Computed values

r2SCAN predicts that a statistically disordered mixed crystal of NbₓMn₁₋ₓNiP (x = 0.25) (Pnma, No. 62) has a formation energy of -0.7 eV per atom.
r2SCAN+rVV10 with HSE06 band edges gives interstitial Se in W7MoSe16 (P-6m2) (remark: further charges may be stable) a zero phonon line (hole capture at charge -2) of 1.15 eV, a relaxation energy (hole capture at charge -2) of 0.13 eV, a mean phonon energy (hole capture at charge -2) of 14 meV, a classical barrier to nonradiative capture (hole capture at charge -2) of 1.95 eV, an emission peak if radiative (hole capture at charge -2) of 1.02 eV and an emission width at 300 K (hole capture at charge -2) of 0.20 eV.